Computed values

An ordered monolayer of the carboxylic acid C8H8O2 (R-COOH → RCOO* + H*, R = benzyl, H* on a surface anion) on bare m-HfO2(-111) surface was studied in r2SCAN+rVV10 on rev-vdW-DF2 geometries (remark: not checked against measurements; a small difference, which magnifies errors), where its reaction energy per added molecule (on going from 2.29 to 4.58 per nm², negative if favourable) equals -1.7 eV.
Within rev-vdW-DF2, an ordered monolayer of the aminosilane C10H12F5NSi (O-H* + R-SiMe2(NMe2) → O-SiMe2R* + HNMe2, R = pentafluorophenyl) on hydroxylated α-Al2O3(0001) (15.3 bridging OH/nm²) (molecules packed at 2.56 per nm², 2 to a cell) (remark: this kind of calculation missed its lab check) is found to have a monolayer thickness (from the uncoated surface's top atom to the molecules', not counting H) of 6.6 Å.
The etch step (*N)2(*NH)SiH + HF(g) + H2O(g) → (*N)2SiHF···*NH2 + H2O(g) (HF adding across the Si-N back bond (to *NH), with H2O as the proton's relay) on β-Si3N4(0001) with NH2 and NH coverages of 6.0 and 6.0 nm⁻² (periodic slab with a lateral area of 1.50 nm²) was studied in r2SCAN+rVV10, where its zero-point correction to the activation barrier (from the adsorbed state) equals -0.07 eV and its zero-point correction to the co-adsorption energy of both molecules before reaction equals 0.14 eV.
Within RPBE on rescaled r2SCAN geometries, cleavage through a sheet of interstitial H in the (100) plane of Ir [Fm-3m] (27.08 H per nm² or 2 per primitive cell of the plane, neutral cell, cut between atomic planes 1.92 Å apart) (remark: the guests by themselves already part the crystal) is found to have a change in the relaxed work of separation per H atom (its segregation energy from the crystal to the new surface, negative if it embrittles) of -1.29 eV and a relative change in the relaxed work of separation (from the pure crystal's) of -102.3 %.
gaseous ZnFI (name: fluoroiodozinc) was studied in binary-encounter-Bethe (BEB) theory on G0W0 levels//ωB97X-D3(BJ) (remark: not checked against measurements), where its total electron-impact ionization cross section at 12 eV equals 0.481 Å², its total electron-impact ionization cross section at 15 eV equals 1.75 Å², its total electron-impact ionization cross section at 20 eV equals 3.73 Å², its total electron-impact ionization cross section at 30 eV equals 6.42 Å², its total electron-impact ionization cross section at 50 eV equals 8.46 Å² and its total electron-impact ionization cross section at 70 eV equals 8.90 Å².
the reaction CH3OH* → CH3O* + H* on Mo(110) with 1.1 toluene per nm² preadsorbed (simulation cell of 1.75 nm² in the surface plane) was studied in RPBE//rev-vdW-DF2 (remark: the clean surface's cell may differ in width), where its energy of the transition state less that on the clean surface, both relative to the gas equals 0.11 eV.
Within PBEsol with a finer k-mesh on r2SCAN+rVV10 geometries, a ferroelectric o-phase (Pca21) ZrO2 (001) layer between two grounded O-terminated IrO2 (100) contacts (8 cation planes thick, rutile IrO2 strained to fit the film, single domain, polarization counted from cubic fluorite, polarized from bottom to top, with one O moved from the film's outermost layer into the electrode at the top interface, one per 80 Å², neutral cell) (remark: the same calculation in r2SCAN+rVV10 missed its lab check; an electrode reconstructed; the film didn't stay uniform, so its phase and any polarization are only the starting ones) is found to have an energy to move that O into the electrode of 5.62 eV.
Within HSE, a Si vacancy near the interface of HfO2/SiO2 on Si(001) (4.4 Å into the Si from interface 1, the upper (001) face of Si against SiO2, at a site bonded to 4 Si) (remark: one site in one model; a nearby site is lower; a lower state of another sort isn't counted; a broken-symmetry spin state; this method missed its lab check) is found to have an effective correlation energy U (charge 0) of 0.50 eV.
Within r²SCAN, cubic Rh1 Si1 [P213] (B20 structure, shear on the (001) plane in the [010] direction, all other stress components relaxed to zero) is found to have a volume change (at 15.7% shear strain) of 1.1 %, a volume change (at 17.5% shear strain) of 1.3 % and a volume change (at 21% shear strain) of 1.8 %.
layered hexagonal BeO alloyed with Zn (8.33% of the cation sublattice), flat layers imposed (fully relaxed, single Be44Zn4O48 SQS) was studied in HSE06 on r2SCAN+rVV10 geometries (remark: not checked against measurements), where its energy relative to the wurtzite phase equals 244.8 meV per formula unit.
N on O's site next to interstitial Li in α-quartz SiO2 [P3221] (charge +1, spin 1/2, about C1 symmetry, nucleus: O with 2 Si at 1.61 to 1.62 Å, 2.65 Å from the atom with the most spin) was studied in DD-PBE0 on HSE06 geometries, where its isotropic ¹⁷O hyperfine coupling a equals -10.7 MHz, its axial ¹⁷O hyperfine coupling b (A∥ = a + 2b) equals -3.57 MHz, its quadrupole coupling eQVzz/h of ¹⁷O equals -5.43 MHz and its net spin on the atom (in its Voronoi cell) equals 0.018 electrons.
Within RPBE//rev-vdW-DF2, SiH3SiHSiH3 adsorbed on Si-terminated TaSi2(10-12) precovered with 3.9 N(CH3)2 per nm² (1.53 nm² cell) (remark: the same calculation in rev-vdW-DF2 missed its lab check on clean surfaces; the layer rearranges into a higher form than its reference, and a lower one may exist; an adsorbed state may be short-lived; an adsorbate has partly split) is found to have a change in adsorption energy from the clean surface (positive if weaker) of 1.43 eV.